compound	space group	case	theory	remark	Np↑ − Np↓ in the atom's PAW sphere [electrons]
corundum (Al2O3)	-	Pd_{Al} center, charge -1, spin 1, about C3 symmetry, nucleus: O with 3 Al at 1.81 to 1.95 Å and 1 Pd at 2.18 Å, 2.18 Å from the atom with the most spin, mean of 6 alike	HSE	-	0.081
AlN	-	nearest-neighbor C_{N}–C_{N} pair, charge +1, spin 1/2, about Cs symmetry, nucleus: N with 4 Al at 1.86 to 1.90 Å, 3.16 Å from the atom with the most spin, mean of 2 alike	HSE	this charge is never the stable one	0.017
monoclinic Ga2O3	-	nearest-neighbor Fe_{Ga}–Zn_{Ga} pair, charge -1, spin 5/2, on the Ga site with 4 O at a mean 1.84 Å and the Ga site with 6 O at a mean 2.00 Å, about C1 symmetry, nucleus: O with 1 Fe at 1.88 Å, 1 Ga at 1.89 Å and 1 Zn at 1.93 Å, 1.88 Å from the atom with the most spin	HSE	-	0.162
monoclinic ZrO2	P21/c	Ti on Zr's site next to interstitial O, charge +1, spin 1/2, about C1 symmetry, nucleus: O with 3 Zr at 2.06 to 2.14 Å and 1 O at 2.27 Å, 2.27 Å from the atom with the most spin	HSE	-	0.111
hexagonal La2O3	P-3m1	Ni_{La} center, charge 0, spin 3/2, about C3v symmetry, nucleus: O with 1 Ni at 1.94 Å and 3 La at 2.35 Å, 1.94 Å from the atom with the most spin	HSE	-	0.137